non-crystalline In–Ga–Zn oxide with [In]:[Ga]:[Zn] = 2:3:1, hydroxyl's O at interstitial H (charge +1)
functional: LAK with a full core hole on r2SCAN geometries
remark: such values missed their lab check; a learned potential made the glass; some sites aren't minima in HSE06; some sites include a lasting rearrangement of the glass
site-averaged O K-edge XANES onset energy (6 sites with 3 In nearest neighbors, 0.25 Mb cross-section criterion, 1 eV broadening, energy scale aligned with the measured ZnO peak): 533.47 eV
mean O K-edge onset energy of the 9 sites coordinated by 1 In and 1 Ga (at a cross section of 0.25 Mb, 1 eV broadening, aligned to the experimental ZnO peak): 533.72 eV
mean O K-edge onset energy of the 3 sites coordinated by 1 In and 2 Ga (at a cross section of 0.25 Mb, 1 eV broadening, aligned to the experimental ZnO peak): 534.20 eV
mean O K-edge NEXAFS onset of the 4 sites having 1 In, 1 Ga and 1 Zn as bonded neighbours (threshold of 0.25 Mb, spectra broadened by 1 eV and calibrated to the experimental peak of ZnO): 533.66 eV
mean O K-edge centroid energy for 34 sites (528–548 eV window, 1 eV broadening, calibrated against the experimental ZnO peak): 539.46 eV
centroid energy Ec of the O K-edge X-ray absorption spectrum (integration window 528–548 eV, 1 eV broadening, measured ZnO peak as energy calibrant, smallest value for 34 sites): 538.85 eV

In-Zn-O in the amorphous phase (In:Zn at. ratio 2:1), O atom (neighbours In at 2.08 Å (which has 6 O), In at 2.12 Å (5 O), In at 2.14 Å (5 O)), defect-free, quenched sample 4, 1 eV broadening, energy scale calibrated to ZnO's measured peak
functional: LAK with a full core hole on r2SCAN geometries
remark: such values missed their lab check; a learned potential made the glass
oxygen K-edge XAS onset (0.25 Mb cross-section threshold): 531.07 eV
absorption-weighted mean photon energy ⟨E⟩ at the O K edge from 528 to 548 eV: 538.16 eV
O K-edge XAS peak position (1st of 2 peaks): 532.8 eV
photon energy of O K-edge absorption peak 2 of 2: 538.8 eV